Formula, Space group, System, observed, Theory, Remark, Calculated band gap [eV]
CuZnHgBSe4, #82, -, -, LC-ωPBE, -, 5.84
Ni5Au2Sn, I4/mmm, -, -, HSE06 hybrid DFT, -, 0.00
Pd-Cu compound PdCu15, #187, -, -, HSE06 hybrid DFT, -, 0.00
Co-Cu-Al compound Co2Cu4Al, #12, "(001) biaxial strain, ε = -1%", -, PBEsol+DMFT, -, 0.00
CSe2, P42/mnm, started as P41212, -, HSE06 hybrid DFT, -, 2.60
Ag-Cu compound Ag3Cu, #59, -, -, MS-B86bl, -, 0.00
C16H16N2S4, #2, pressurized to 2 GPa, -, HSE06+D3, -, 2.74
hafnium bismuth arsenide (Hf2BiAs), #166, -, -, r2SCAN meta-GGA, -, 0.00
C52H62Si2, P-1, -, -, HLE17, -, 0.65
Y-Cr-Co compound YCrCo6, #123, -, -, N12, doubtful, 0.00
Kr, #225, pressurized to 8 GPa, "Kr (solid, Fm-3m) at ambient pressure: band gap = 11.7 eV (20 K, optical absorption)", DFT-LDA, -, 7.22
Fe-Pd-Au compound FePd2Au, #123, magnetic configuration: parallel, -, AM05, -, 0.00
CdSbO2F, #11, -, -, rev-vdW-DF2, -, 2.16
Mg2SbP3, #36, -, -, evGW@r2SCAN, -, 1.97
lead selenide (PbSe), #63, -, PbSe (Fm-3m): band gap = 0.27 eV (approximate), rev-vdW-DF2, -, 0.72
silver hydride (AgH), #186, -, -, HSE06 hybrid DFT, -, 1.67